First-principles data

Calculations on LaPdSnGe (Cmcm) with r²SCAN yield a states at the Fermi level of 0.38 per eV per atom.
Calculations on Hf₃Zr₄TaN₈ (R-3m) with r²SCAN yield a states at the Fermi level of 0.33 per eV per atom.
With r²SCAN, we obtain for BaZn₅ (P6/mmm) a states at the Fermi level of 0.42 per eV per atom.
With r²SCAN, we obtain for Hf₄CuN₂ (Cmcm) a states at the Fermi level of 0.36 per eV per atom.
With r²SCAN, we obtain for TaMnAl (Imma) a states at the Fermi level of 0.25 per eV per atom.
Calculations on Pd₂AgAu₃ (P4/mmm) with r²SCAN yield a states at the Fermi level of 0.40 per eV per atom.
Calculations on Ni₇Cu₃ (C2/m) with r²SCAN yield a states at the Fermi level of 0.78 per eV per atom.
With r²SCAN, we obtain for Ti₂Co₃Si₂ (R3m) a states at the Fermi level of 0.50 per eV per atom.
Calculations on Li₂Cu₂PuSe₄ (C2/m) with r²SCAN yield a states at the Fermi level of 0.31 per eV per atom.
With r²SCAN, we obtain for MnRu5Si4 (P4/mmm) a states at the Fermi level of 0.28 per eV per atom.
With r²SCAN, we obtain for Yb2Au3Sn2 (R-3m) a states at the Fermi level of 0.60 per eV per atom.
Calculations on CaY3Ir (P21/m) with r²SCAN yield a states at the Fermi level of 0.84 per eV per atom.
Calculations on CaMg₅In₆ (Immm) with r²SCAN yield a states at the Fermi level of 0.39 per eV per atom.
Calculations on Ba₂LaFe₂O₇ (I4/mmm) with r2SCAN+U yield a states at the Fermi level of 0.072 per eV per atom.
Calculations on CaIrPtGa₂ (P4/nmm) with r²SCAN yield a states at the Fermi level of 0.37 per eV per atom.
Calculations on VCoRhCu (F-43m) with r²SCAN yield a states at the Fermi level of 0.45 per eV per atom.
With r²SCAN, we obtain for La₂PdGe₂ (C2/m) a states at the Fermi level of 0.39 per eV per atom.
Calculations on CaPdAs (P6₃/mmc) with r²SCAN yield a states at the Fermi level of 0.77 per eV per atom.
Calculations on HfNi₇P₂ (I4/mmm) with r²SCAN yield a states at the Fermi level of 0.40 per eV per atom.
With r²SCAN, we obtain for NiCu₅Zn₂ (Pbam) a states at the Fermi level of 0.37 per eV per atom.
With r²SCAN, we obtain for Pd₄Pt₂Sn (C2/m) a states at the Fermi level of 0.61 per eV per atom.
Calculations on La2Pd5Si (I4mm) with r²SCAN yield a states at the Fermi level of 0.11 per eV per atom.
Calculations on Ca₈Ga₂Al (Immm) with r²SCAN yield a states at the Fermi level of 0.31 per eV per atom.
With r²SCAN, we obtain for AgGa₃Sn (P2₁/m) a states at the Fermi level of 0.40 per eV per atom.